compound, method, remark, "log10 of the rate constant in cm³ molecule⁻¹ s⁻¹ (100 °C, high-pressure limit)", "log10 of the rate constant in cm³ molecule⁻¹ s⁻¹ (200 °C, high-pressure limit)", "log10 of the rate constant in cm³ molecule⁻¹ s⁻¹ (300 °C, high-pressure limit)", "log10 of the rate constant in cm³ molecule⁻¹ s⁻¹ (400 °C, high-pressure limit)"
gas-phase ligand exchange MoH2Cp2 + AlCl3 → MoHCp2Cl + AlHCl2, transition-state theory with Eckart tunneling on PBE0-D3(BJ)//ωB97X-D3(BJ), not checked against measurements; the pair may be trapped as a complex, -20.9, -18.5, -17.4, -17.0
homogeneous gas-phase ligand metathesis TaI₅ + SiH₃N(CH₃)₂ → Ta(N(CH₃)₂)I4 + SiH₃I, transition-state theory with Eckart tunneling on PW6B95-D3(BJ)//ωB97X-D3(BJ), not checked against measurements, -20.4, -19.6, -19.0, -18.6